Computed values

[OFR2] La2AuGe (P4/mmm, tetragonal) (remark: doubtful: it includes the strain energy of another functional's geometry): formation energy = -0.78 eV/atom
[DFT (PBEsol)] silver thioarsenate (I-42m, tetragonal): formation energy = -0.08 eV/atom
[hybrid DFT (HSE06)] TiVSn (I4/mmm, tetragonal) (remark: doubtful: it includes the strain energy of another functional's geometry): formation energy = -0.22 eV/atom
[MACE-MPA-0+D3(BJ) (machine-learned potential)] Hf4TeSe3H4I4 (R3m, rhombohedral): formation energy = -1.09 eV/atom
[DFT (PBEsol)] GaSi3Sn4Bi4 (Cm): formation energy = 0.20 eV/atom
[MS2] ZrSnO4 (I4_1/a, tetragonal) (remark: doubtful: it includes the strain energy of another functional's geometry): formation energy = -2.61 eV/atom
[DFT (r2SCAN)] Y2Fe2CSi2 (C2/m, monoclinic): formation energy = -0.63 eV/atom
[hybrid DFT (HSE06)] YZr2Ga (Cmcm, orthorhombic) (remark: doubtful: it includes the strain energy of another functional's geometry): formation energy = -0.36 eV/atom
[MACE-MPA-0 (machine-learned potential)] Mg3Zn5S3O2SeTe2 (Pmm2, orthorhombic): formation energy = -1.03 eV/atom
[DFT (PBEsol)] rammelsbergite (NiAs2) (Pnnm): formation energy = -0.28 eV/atom
[vdW-DF-cx] MoSi2-type Au2Al (I4/mmm) (remark: doubtful: it includes the strain energy of another functional's geometry): formation energy = -0.34 eV/atom; vs observed: Au2Al (phase not stated): formation enthalpy = -25 kcal/mol (298 K)
[DFT (PBEsol)] Hg4Mg8Te7SSe4 (P3m1, trigonal): formation energy = -0.66 eV/atom